Calculated properties

With transition-state theory on ωB97M-V//r²SCAN+rVV10, we obtain for the reaction O-H* + GaMe3 → O-GaMe2* + CH4 (GaMe3 = trimethylgallium) at a full inhibitor layer of butanethiol (bound by BuSH + OH* → C4H9S* + H2O; 3.3 per nm²) on amorphous HfO₂ surface with an OH density of 6.7 nm⁻² (surface cell area 1.19 nm², p = 10 Pa) (remark: not checked against measurements; one patch of a glass that a learned potential made; with estimated vibrations) an Arrhenius activation energy Ea with the adsorbed state as initial state, T = 250 °C of 1.23 eV, a log10[k(250 °C)/s⁻¹] for the adsorbed precursor state reacting of 1.3, a log10 of the reverse rate constant in s⁻¹ at 250 °C of -1.5, an EA (Arrhenius) for volatile product desorption at 250 °C of 0.15 eV, a log10 k_des (k_des in s⁻¹) for the gaseous product at 250 °C of 11.2 and a log10 of the probability of reaction per gas-surface collision at 250 °C of -9.5. With rev-vdW-DF2//r²SCAN+rVV10, we obtain for the reaction Ru(tmm)(CO)3 → Ru(tmm)(CO)2* + CO* (Ru(tmm)(CO)3 = tricarbonyl(trimethylenemethane)ruthenium) at a full inhibitor layer of 1,2-ethanedithiol (bound by ethanedithiol → C2H5S2* + ½ H2; 3.4 per nm²), less one molecule per cell, on clean TiN(100) surface (surface cell area 1.78 nm²) (remark: not checked against measurements; other bonds change too; the reference layer relaxed to a lower form) a reaction energy with the products still adsorbed, referenced to the separated reactants of 0.52 eV. Calculations on the reaction O-H* + HfCl4 → O-HfCl3* + HCl at a full inhibitor layer of (dimethylamino)trimethylsilane (bound by SiMe3(NMe2) → SiC3H9* + C2H6N*; 0.7 per nm²) on a-SiO₂ in the dried state (surface concentration of free OH: 1.4/nm²) with Si sites that are strained and exposed (surface cell area 1.45 nm²) with r²SCAN+rVV10 (remark: not checked against measurements; one patch of a glass that a learned potential made; the slab has a lower form) yield an ETS − E(separated reactants) of -0.31 eV, a transition-state energy relative to the adsorbed state of 0.66 eV, a change in transition-state energy due to the inhibitor (inhibited − uninhibited, most favorable site on each) of 0.01 eV, a reaction energy with the products still adsorbed, referenced to the separated reactants of -0.66 eV and a reaction energy from the separated reactants to the separated products of -0.37 eV. Calculations on bis(diethylamino)silane adsorbed on a full inhibitor layer of butanethiol (bound by BuSH → C4H9S* + ½ H2; 6.1 per nm²) on bare W(110) surface (surface cell area 1.48 nm², p = 10 Pa) with transition-state theory on optB88-vdW//r²SCAN+rVV10 (remark: not checked against measurements; with estimated vibrations) yield a log10(θ) at adsorption-desorption equilibrium for the intact molecule, 250 °C, reactions ignored of -9.4.